Simulation summary

Calculations on Ba2P2S6 (space group P21/c) with HSEsol yield a formation enthalpy of -1.35 eV atom⁻¹.
Calculations on Cs3CoO3(O2) (space group Ima2) with r2SCAN+U yield a net magnetization of 0.00 Bohr magnetons per atom.
Calculations on S4Se2Zr3 (space group P3m1) with r2SCAN+rVV10 yield a mean atomic volume of 23.8 Å^3/atom.
With r2SCAN+U, we obtain for cubic perovskite strontium manganite an energy difference ΔE = E(AFM) − E(FM) with both states in the same structure of -77.0 meV per magnetic atom, a change in E_AFM − EFM per 1% volume expansion of 5.66 meV per magnetic atom, a volume expansion with ferromagnetically aligned spins relative to antiferromagnetically aligned spins of 0.88 %, a local moment size ratio mFM/m_AFM of 1.03, a magnitude of the change in the energy difference between parallel and antiparallel spin configurations on 1% volume expansion of 5.66 meV per magnetic atom and an abs(ΔV/V) required for degeneracy of the parallel and antiparallel spin configurations of 13.2 %.
With DFT (r2SCAN), we obtain for Li4O4Rh (space group P4_2/mnm) a mean atomic volume of 10.9 Å^3/atom.
Calculations on Li5NaO3 (space group R-3m) with DFT (r2SCAN) yield a formation enthalpy of -1.82 eV atom⁻¹.
With DFT (r2SCAN), we obtain for BRh3Zr (space group Pm-3m) a formation enthalpy of -0.80 eV atom⁻¹.
Calculations on HfTiO4 (space group Cmmm) with hybrid DFT (HSE06) yield a calculated lowest direct bandgap of 3.88 eV.
With DFT (PBE), we obtain for HoRhGa2 (space group Cmcm) a mean atomic volume of 18.2 Å^3/atom.
Calculations on K2Mn2VS4 (space group Ibam) with r2SCAN+rVV10 yield a mean atomic volume of 22.4 Å^3/atom.
With hybrid DFT (HSE06), we obtain for elpasolite F6InKRb2 a calculated band gap Eg of 7.52 eV.
Calculations on BiF6Li2Na (space group Pmn2_1) with a learned potential, on a structure that the potential relaxed and DFT didn't yield a mean atomic volume of the structure optimised with a machine-learned potential and not with DFT of 11.01 Å^3/atom, an E_f (MLIP energy and geometry, not DFT-relaxed) of -2.796 eV atom⁻¹ and an energy relative to competing phases from a machine-learning potential, on a geometry optimized with the potential but not with DFT of 51 meV per atom.
Calculations on copper hydroxyfluoride (space group P2_1/c) with constrained RPA (on PBEsol's bands without spin) yield an ion-to-ion electron-transfer cost over the orbitals' spread due to hopping of 2.80, a U/W (cRPA, frontier d bands) of 2.96 and an on-site Coulomb repulsion U in the frontier d bands from constrained RPA of 2.9 eV.
With DFT (r2SCAN), we obtain for AuGa2Pd2Sr (space group Cmmm) a mean atomic volume of 19.2 Å^3/atom.
With r2SCAN+rVV10, we obtain for potassium cuprate(III) (space group Pmmm) a net magnetization of 0.00 Bohr magnetons per atom.
Calculations on Cl2F2N3PS2 (space group P1) with r2SCAN+D4 yield a ρ of 2.15 g cm⁻³.